Al (aluminum) (#225), vacancy-mediated migration of cobalt, Al-site substitutional–vacancy pair, vacancy also on the Al site | RPBE on r2SCAN geometries (remark: not checked against measurements) | activation energy for migration in three dimensions 1.28 eV | peak energy of the highest impurity–vacancy exchange step, measured from the most strongly bound impurity–vacancy pair 1.28 eV | binding energy of the solute–vacancy pair (positive values mean binding) -0.01 eV
MoN (molybdenum mononitride) (#62), vacancy-mediated migration of zinc, on the Mo site, paired with a V_Mo, axes b < c < a | DFT (r2SCAN) (remark: not checked against measurements; the perfect host can distort, which makes this less sure; a structure wasn't relaxed in its final electronic state; activation energies built on it missed their lab check) | E<sub>m</sub> along [010] 2.95 eV | upper bound on the migration barrier within the (100) plane 3.03 eV | upper limit on the migration energy for diffusion in all three dimensions 3.53 eV | peak energy of the highest impurity–vacancy exchange step, measured from the most strongly bound impurity–vacancy pair 0.19 eV
TaN (tantalum nitride) (#189), interstitial gold diffusion | DFT (r2SCAN) (remark: not checked against measurements) | E<sub>m</sub> along [001] 3.35 eV | upper limit on the migration energy for diffusion in all three dimensions 3.73 eV | relative energy of the true interstitial configuration, referenced to the most stable configuration with the atom on a host site 0.69 eV | migration barrier for purely interstitial diffusion, without occupying a host lattice site 3.04 eV
AlOs (#221), vacancy-mediated migration of scandium, Al-site substitutional–vacancy pair, vacancy also on the Al site | DFT (r2SCAN) (remark: not checked against measurements; an upper bound; activation energies built on it missed their lab check) | activation energy for migration in three dimensions 4.21 eV | peak energy of the highest impurity–vacancy exchange step, measured from the most strongly bound impurity–vacancy pair 4.04 eV
RuSi (ruthenium monosilicide) (#221), vacancy-mediated migration of indium, Si-site substitutional–vacancy pair, vacancy also on the Si site | PBEsol on r2SCAN geometries (remark: not checked against measurements; activation energies built on it missed their lab check) | activation energy for migration in three dimensions 2.34 eV | peak energy of the highest impurity–vacancy exchange step, measured from the most strongly bound impurity–vacancy pair 2.34 eV
B3 aluminum arsenide, interstitial indium diffusion, path: the lowest for long-range travel, charge +3 | DFT (r2SCAN) (remark: not checked against measurements) | E<sub>mig</sub> 1.55 eV
Pt (platinum) (#225), diffusion of the Zn<sub>Pt</sub>-V<sub>Pt</sub> complex, path: the lowest for long-range travel | RPBE | E<sub>mig</sub> 1.16 eV
TiRu (#221), vacancy-mediated migration of calcium, initial configuration Ca on Ru site plus V(Ru), ground-state pair has Ca shifted to the Ti site | DFT (r2SCAN) (remark: not checked against measurements; a structure wasn't relaxed in its final electronic state; an upper bound; activation energies built on it missed their lab check) | activation energy for migration in three dimensions 4.31 eV | peak energy of the highest impurity–vacancy exchange step, measured from the most strongly bound impurity–vacancy pair 1.18 eV